According to r²SCAN, Ce2RhSi3 (P6/mmm) has a magnetic moment of 0.2 μB per atom.
At the r2SCAN+U+rVV10 level, NiRb₂Br₆ (Fm3̄m) shows a mean Bader basin volume (Rb) of 26.3 Å³, a mean Bader basin volume (Ni) of 10.0 Å³ and a mean Bader basin volume (Br) of 33.1 Å³.
According to r2SCAN+rVV10, Rb2Rh3Se4 (Fmmm) has a magnetic moment of 0.0 μB per atom.
At the r2SCAN+U level, TiCrYO₅ (Pbam) shows an electron density of states mass of 2.7 m_e, an effective density of conduction states at 300 K of 1.1e+20 per cm³, a distance to the next conduction band of its spin of 0.04 eV, a hole mass of 11 m_e, a hole density of states mass of 8.7 m_e and an effective density of valence states at 300 K of 6.5e+20 per cm³.